First-principles data

r²SCAN with HSE06 band edges gives N vacancy in Mg2InSbN4 in Pmn21 (site 4b at 0.24 0.83 0.12, in equilibrium with the phases into which the crystal would decompose) (remark: further charges may be stable) a formation energy with Fermi level in mid gap of 0.67 eV.
r²SCAN+rVV10 with HSE06 band edges gives antisite Te on the Cd sublattice in tetragonal ordered Mg₀.₂₅Cd₀.₇₅Te in I4̄2m (Wyckoff 4d, x = 0, y = 0.5, z = 0.25, most favourable chemical potentials for this defect) a formation energy with Fermi level in mid gap of 1.64 eV.
r²SCAN with HSE06 band edges predicts that an As-on-Si substitution in chalcopyrite ZnSiP₂ in I4̄2d (under the most favorable growth conditions for the defect) has a formation energy with Fermi level in mid gap of 1.04 eV.
r²SCAN with HSE06 band edges gives P in an interstitial position in zincblende Ge₀.₅Si₀.₅ (under the most favorable growth conditions for the defect) a formation energy with Fermi level in mid gap of 3.91 eV.
r²SCAN with HSE06 band edges predicts that interstitial F in MgAu2F8 in P21/c (in the growth that favours it most) has a formation energy with Fermi level in mid gap of 1.82 eV.
r²SCAN with HSE06 band edges predicts that Sb vacancy in RhSbSe in P213 (in the growth that favours it most) has a formation energy with Fermi level in mid gap of 2.71 eV.
r²SCAN+rVV10 with HSE06 band edges predicts that a W-on-Mo substitution in α-MoTe₂ (under the most favorable growth conditions for the defect) (remark: further charges may be stable) has a formation energy with Fermi level in mid gap of 0.09 eV.
r²SCAN+rVV10 with HSE06 band edges gives a N-on-Se substitution in tetragonal In₂Se₂S in I4₁md (under the most favorable growth conditions for the defect) a formation energy with Fermi level in mid gap of 2.96 eV.
r²SCAN with HSE06 band edges gives N on S's site in Cu2Ga2Se3S in C2 (in the growth that favours it most) a formation energy with Fermi level in mid gap of 1.70 eV.
r²SCAN with HSE06 band edges gives H in an interstitial position in trigonal silver scandium sulfide AgScS₂ in P3̄m1 (under the most favorable growth conditions for the defect) a formation energy with Fermi level in mid gap of 1.63 eV.
r²SCAN with HSE06 band edges gives antisite S on the Se sublattice in rhombohedral ordered ZnSe₀.₈S₀.₂ in R3m (Wyckoff 3a (0, 0, 0.95), at the chemical potential limit that most favors the defect) a formation energy with Fermi level in mid gap of 0.08 eV.
r²SCAN with HSE06 band edges predicts that N vacancy in CdGeN2 in I-42d (in equilibrium with the phases into which the crystal would decompose) has a formation energy with Fermi level in mid gap of 1.36 eV.